Calculations on an O atom (bonded to 1 In and 2 Ga; 3.92 Å from the defect) at an O vacancy (charge +2; the missing O was bonded to 4 In; nearest metals In at 2.0 Å, In at 2.2 Å, In at 2.5 Å, Ga at 3.2 Å and In at 3.5 Å) in indium gallium oxide (amorphous, 1 In per 2 Ga) with HSE06 on r²SCAN geometries (remark: such values missed their lab check; a learned potential made the glass; includes a lasting rearrangement of the glass) yield a C_Q(¹⁷O) of 6.08 MHz.
Calculations on a Sn dopant on a Hf site in hafnon (HfSiO₄) (in the q = 0 charge state) with r²SCAN (remark: such values missed their lab check; the frozen core may make Si's shifts 10 to 20% too large) yield a ΔE_B(Si 2p) relative to the perfect crystal (initial state, mean of 2 atoms 3.0 Å from the defect centre) of -0.03 eV and a ΔE_B(Si 2p) relative to the perfect crystal (initial state, mean of 4 atoms 3.6 Å from the defect centre) of 0.08 eV.
With r²SCAN, we obtain for an O atom (of a hydroxyl; neighbours Ga at 1.96 Å (which has 4 O), Zn at 2.03 Å (4 O), In at 2.48 Å (5 O); H at 0.983 Å; 0.98 Å from the defect) at interstitial H (charge -1; as a hydroxyl; nearest metals Zn at 2.3 Å, Ga at 2.4 Å, Zn at 2.6 Å, Ga at 2.7 Å and Zn at 2.7 Å) in amorphous InGaZnO₄ (a-InGaZnO₄) (remark: such values missed their lab check; a learned potential made the glass; the structure isn't a minimum in HSE06; it may ionize in a larger cell; metals trap two of the electrons, and in HSE06 such forms are almost never as stable as charge +1; includes a lasting rearrangement of the glass) a C_Q(¹⁷O) of -5.10 MHz and a quadrupolar asymmetry parameter η_Q of 0.34.
Calculations on an S atom (bonded to 3 O and C) of intact adsorbed MeSO3H on hydroxylated monoclinic HfO₂ (1̄11) facet with 2.3 terminal OH and 2.3 μ-OH groups per nm² (θ = 0.76 nm⁻²) with r²SCAN ΔSCF on r²SCAN+rVV10 geometries (remark: its lab check passed, but had no case like this; at best metastable, as a reacted form is lower) yield a S 2p3/2 binding energy (referenced to the vacuum level of the adsorbate-free surface, calibrated to one measured line) of 175.13 eV.
Calculations on TS3 for Si–O bond cleavage in SiF₃-OSi(OSiH₃)₃ (SiO₂ cluster model) by aqueous HF₂⁻ (3 further explicit waters, etchant at 1 mol/L, associative path; at this point: H transfer) with ωB97M-V/SMD//B3LYP-D4 yield a Wiberg bond index of the Si–O bond to the leaving group of 0.42, an IAO partial charge of the central Si of 2.00 e and an IAO-derived partial atomic charge on the O being displaced of -0.91 e.
Calculations on an isolated neutral Cu–Nb atom pair (state: lowest found, energy reference: free atoms) with scalar-relativistic LDA (remark: not checked against measurements) yield a V(r = 0.7 Å) of 550.2 eV, a V(r = 0.8 Å) of 312.2 eV, a V(r = 0.9 Å) of 185.4 eV, a V(r = 1 Å) of 113.1 eV, a V(r = 1.1 Å) of 69.49 eV and a V(r = 1.2 Å) of 42.40 eV.
With optB88-vdW//rev-vdW-DF2, we obtain for Cl overlayer of adatoms on Al-terminated Al₃Ta(110) (surface cell area 1.4 nm²) (remark: not checked against measurements; the surface itself rearranges) a mean reaction energy per adsorbate for forming the adlayer from Cl₂(g), at 7.2 nm⁻² of -2.34 eV, a mean reaction energy per adsorbate for forming the adlayer from Cl₂(g), at 8.6 nm⁻² of -2.30 eV and a mean reaction energy per adsorbate for forming the adlayer from Cl₂(g), at 10.0 nm⁻² of -2.21 eV.
Calculations on the Fe interstitial in monoclinic GaAl₇N₈ in Cm (ordered structure, atoms exchanged with the bulk elements) with rev-vdW-DF2 with HSE06 band edges (remark: a lower state may be missing; not checked against measurements) yield a midgap formation energy of 5.97 eV and a preferred defect charge q with the electron chemical potential at mid-gap of 2 e.
Calculations on the initial uptake of MoO2Cl2 after the inhibitor butylphosphonic acid (100 Pa; a full layer wherever it stays) on clean Cu(111) surface versus an a-HfO₂ surface with 6.7 OH groups per nm² (precursor partial pressure 10 Pa) with transition-state theory on optB88-vdW//r²SCAN+rVV10 (no better than guessing on published processes) (remark: r2SCAN+rVV10 missed its lab check on sticking probabilities; first steps on ideal surfaces, not a film's selectivity; one patch of a glass that a learned potential made; the limits are for a further step that takes 1 s or no time; this approach missed its lab check on selectivity; uptake on Cu(111) is rough; uptake on HfO2 is rough) yield a lower limit of log10 of the uptake-rate ratio Cu(111)/HfO₂ at 400 °C of -10.1, a lower limit of log10 of the uptake-rate ratio Cu(111)/HfO₂ at 550 °C of -10.5, an orders of magnitude by which uptake on Cu(111) is faster than on HfO₂ at 400 °C, upper limit of -8.4 and an orders of magnitude by which uptake on Cu(111) is faster than on HfO₂ at 550 °C, upper limit of -6.7.
With RPBE ΔSCF on r²SCAN+rVV10 geometries, we obtain for a C atom (bonded to H, O and 2 C) of intact adsorbed iPrOH on clean C54-TiSi₂(001) (θ = 0.64 nm⁻²) (remark: not checked against measurements; the thin slab distorts; the surface is metastable, as it has a lower form) a core-level C 1s binding-energy shift (relative to C bonded to H, O and 2 C in gaseous iPrOH, after adding the adsorbate-free surface's work function) of -1.05 eV.
With optB88-vdW//rev-vdW-DF2, we obtain for the reaction RhCp(CO)2* → Rh(cyclo[CCHCHCHCH])(CO)2* + H* on Rh(111) (remark: the same calculation in rev-vdW-DF2 missed its lab check; it probably has a faster way to split) a barrier height from the adsorbed reactant to the transition state of 0.75 eV and a transition-state energy relative to the gas-phase reactant of -2.43 eV.
Calculations on gaseous Te(NCO)2 (name: bis(isocyanato)tellurium) with PBE0-D3(BJ)//ωB97X-D3(BJ) (remark: not checked against measurements) yield a vertical ionization potential of 8.73 eV, an adiabatic IP of 8.44 eV, an electron affinity at the fixed neutral geometry of 0.80 eV, an adiabatic EA of 2.64 eV and an anion vertical detachment energy of 3.88 eV.
With r²SCAN, we obtain for the Pt interstitial in beta-Si₃N₄ (total magnetic moment 1 μB for q = +1 and 0 μB for q = 0) a mass-weighted structural difference ΔQ = (Σ m_i ΔR_i²)^½ between charge states +1 and 0 of 10.06 amu^½ Å and a maximum atomic displacement between charge states +1 and 0 of 0.69 Å.
Calculations on one impact of a neutral 35 eV Ar atom on rearranged form of amorphous SiO2 with F (incident along the normal, on a line that passes 0.56 Å from F 1.4 Å below the top and 0.92 Å from Si 2.3 Å below the top, slab at 0 K, depths below the host's highest atom, negative above it) with r²SCAN molecular dynamics (remark: the total energy wasn't well conserved; one trajectory, not a mean; a learned potential made the glass) yield an E_kin of the projectile at 37.8 fs of 3.53 eV, an E_kin of the projectile at 53.8 fs of 3.20 eV, an E_kin of the projectile at 122.9 fs of 0.77 eV, an E_kin of the projectile at 211.4 fs of 0.93 eV, an E_kin of the projectile at 327.9 fs of 0.32 eV and an E_kin of the projectile at 453.9 fs of 0.36 eV.
Calculations on the gas-phase dissociative electron attachment e⁻ + GaH2(SiMe3) → GaH(SiMe3)⁻ + H with r²SCAN-D4//ωB97X-D3(BJ) (remark: not checked against measurements) yield a thermochemical threshold E_th(0 K) of 2.04 eV.
With B3LYP-D4/C-PCM with no outer waters, we obtain for [VOF₂(OH)(H₂O)₂] (solvent: water) (singlet state, distorted octahedral geometry) a d(O–H) of the most positively charged hydrogen of 0.972 Å, a ZPVE of 184.7 kJ mol⁻¹ and a coordination number of vanadium of 6.
Calculations on polar orthorhombic (Pca21) HfO2 with La on 6.25% of the cation sites and Nb on 6.25% of the cation sites (stress-free, one quasi-random Hf28La2Nb2O64 cell, lowest unconstrained path found for polarization reversal in 32 formula units) with r²SCAN (remark: not checked against measurements) yield a polarization reversal barrier of 41.0 meV per formula unit.
With r²SCAN+rVV10, we obtain for w-Zn₀.₆₇Mg₀.₃₃O with 4.17% Zr and 4.17% compensating vacancies on the cation sublattice (fully relaxed, single Zn₂₈Mg₁₆Zr₂O₄₈ SQS, single domain) (remark: this method missed its lab check) a piezoelectric strain coefficient d33 of 40.6 pm/V, a piezoelectric strain coefficient d31 of -15.1 pm/V, a piezoelectric strain coefficient d15 of -8.4 pm/V and a d33,f of a substrate-clamped film along the c axis of 15.25 pm/V.
Calculations on the reaction HfCp(NMe2)3 → Hf(C5H5)(NMe2)2* + NMe2* (HfCp(NMe2)3 = (cyclopentadienyl)tris(dimethylamido)hafnium) at a full inhibitor layer of trichloro(propyl)silane (bound by Si(nPr)Cl3 → SiC3H7Cl2* + Cl*; 2.0 per nm²) on clean Cu(111) (supercell area 1.48 nm², p_gas = 10 Pa) with transition-state theory on rev-vdW-DF2//r²SCAN+rVV10 (remark: not checked against measurements; an unconfirmed saddle; the inhibitors move aside, over an unknown barrier; with estimated vibrations) yield a base-10 logarithm of the unimolecular rate constant from the adsorbed state in s⁻¹ at 250 °C of -5.7.
With r²SCAN+rVV10, we obtain for the (101) surface of anatase TiO₂, initially clean, following adsorption of 5.2 HCl nm⁻² (1.16 nm² surface cell) a q_H from Bader charge analysis, averaged over added H with 1 O in the first coordination shell of 0.64 e and an average H-O distance for added H with 1 bonded O neighbors of 0.966 Å.
With LAK on r²SCAN geometries, we obtain for a Zn atom (bonded to 4 O; 2.03 Å from the defect) at an O vacancy (charge +2; the missing O was bonded to 1 Ga and 3 Zn; nearest metals Zn at 2.0 Å, Zn at 2.3 Å, Zn at 2.5 Å, Ga at 3.2 Å and Ga at 3.2 Å) in amorphous Ga-Zn oxide (Ga:Zn = 1:1) (remark: such values missed their lab check; a learned potential made the glass; includes a lasting rearrangement of the glass) a ⁶⁷Zn quadrupolar coupling constant C_Q of 53.7 MHz.
With r²SCAN + T-matrix and Boltzmann transport, we obtain for a Nb dopant on a Mg site in MgO (neutral charge state, spin moment 3 μ_B, defect density 1×10²⁰ cm⁻³) (remark: this method missed its lab check; leaves out scattering by the defect's spin or reorientation) an average defect scattering rate of 2 THz phonons from the force-constant difference alone of 0.30 ns⁻¹, an average defect scattering rate of 3 THz phonons from the force-constant difference alone of 1.4 ns⁻¹, an average defect scattering rate of 4 THz phonons from the force-constant difference alone of 4.2 ns⁻¹, an average defect scattering rate of 6 THz phonons from the force-constant difference alone of 17 ns⁻¹, an average defect scattering rate of 8 THz phonons from the force-constant difference alone of 42 ns⁻¹ and an average defect scattering rate of 12 THz phonons from the force-constant difference alone of 130 ns⁻¹.
Calculations on thermal ALD of molybdenum films on Mo(321) from MoF₆, with N₂H₄ as the second reactant (doses: 10 Pa for 2 s then 100 Pa for 10 s, with 5 s purges) with a mean-field microkinetic model on r²SCAN+rVV10//rev-vdW-DF2 (worse than guessing on published processes) (remark: this model missed its lab check; every site acts as a step edge in the model; saturation is unsure, as dense layers rebuild the surface; etching; that may be false, as this functional puts deposition too far uphill) yield a net Mo growth per cycle at 400 °C of -0.16 atoms/nm².
Calculations on an ordered alloy with Be on 1 of 8 Ga sites in GaAs in F-43m (neutral Ga7BeAs8 cell of symmetry F-43m, in tension along [111], other stresses relaxed) with r²SCAN yield an elastic strain energy per atom under a tensile strain of 1% of 0.9 meV atom⁻¹, an elastic strain energy per atom under a tensile strain of 2.5% of 5.2 meV atom⁻¹, an elastic strain energy per atom under a tensile strain of 5% of 20.1 meV atom⁻¹, an elastic strain energy per atom under a tensile strain of 7.5% of 44.2 meV atom⁻¹, an elastic strain energy per atom under a tensile strain of 10% of 76.4 meV atom⁻¹ and an elastic strain energy per atom under a tensile strain of 12.5% of 114.9 meV atom⁻¹.
Calculations on the reaction Al* + 3 F* + 3 Hhfac(g) → Al vacancy + Al(hfac)3(g) + 3 HF(g) at a top Al atom (originally bonded to 2 O and 2 F) on amorphous Al₂O₃ with 7.2 F/nm² (1.11 nm² surface cell) with ωB97M-V//r²SCAN+rVV10 (remark: r2SCAN+rVV10 missed its lab check on which materials etch; one patch of a glass that a learned potential made; the surface is metastable, as it has a lower form) yield an overall ΔE per removed atom of 1.57 eV.
With r²SCAN+rVV10, we obtain for substrate-free 1L h-BN with one adsorbed Co atom a favored charge state with the Fermi energy at the gap centre of 0.00 e.
With HSE06, we obtain for the Mo interstitial in FeSi-type RuSi in P2₁3 a shortest Mo–Si separation, defect charge +3 of 2.25 Å and a shortest Mo–Si separation, defect charge +2 of 2.27 Å.
Calculations on Ti adatom on a free-standing 1H-WSe₂ monolayer with two neighbouring V_Se2 column vacancies, top and bottom Se missing in each with HSE06+rVV10 on r²SCAN+rVV10 geometries (remark: not checked against measurements; assumes that the spin changes freely; leaving the opening costs more) yield a penetration barrier through the sheet from the landing site of 1.22 eV.
With r²SCAN-D4//ωB97X-D3(BJ), we obtain for the reactant complex for gas-phase oxidative addition of CH₃CH₂I to RhCl(PF₃)₂ to give Rh(C₂H₅)ClI(PF₃)₂ (spin multiplicity 1) (remark: not checked against measurements) a ΔH(298 K) relative to separated reactants of -101.1 kJ mol⁻¹.
Calculations on Bi-substituted rutile TiO₂ (8-f.u. supercell, 2 Bi_Ti, 1 oxygen vacancy) (most stable configuration found, cell and ions fully relaxed, Cm symmetry) with PBEsol (remark: not checked against measurements) yield a lowest zone-center optical phonon frequency of the 23-atom cell without LO-TO splitting of 48 cm^-1 and a highest Γ-point optical phonon frequency (23-atom cell, without LO-TO splitting) of 819 cm^-1.
Calculations on the reaction Ti(N(CH3)2)2Cl2* → Ti(N(CH3)2)2Cl* + Cl* on Al-terminated Al3Ti(110) with rev-vdW-DF2 (remark: this method missed its lab check) yield a barrier height from the adsorbed reactant to the transition state of 0.53 eV and a transition-state energy relative to the gas-phase reactant of -1.65 eV.
Calculations on Al(N(CH3)2)Cl adsorbed on Al/Rh-terminated RhAl(110) with optB88-vdW//rev-vdW-DF2 (remark: the same calculation in rev-vdW-DF2 missed its lab check) yield a ΔE_form, energy zero set by solid Al and CH₄, NH₃, HCl and H₂ gases of -2.04 eV.